DFT results

According to RPBE on rescaled r²SCAN geometries, the bound O–vacancy pair, with the vacancy on the V site, in V2AlC (P63/mmc, no. 194) (remark: not checked against measurements) has a log₁₀(N_vac/N_host) for a trapped O fraction of 0.5 at T = 100 °C of -7.0, a log₁₀(N_vac/N_host) for a trapped O fraction of 0.5 at T = 400 °C of -4.1 and a log₁₀(N_vac/N_host) for a trapped O fraction of 0.5 at T = 800 °C of -2.8.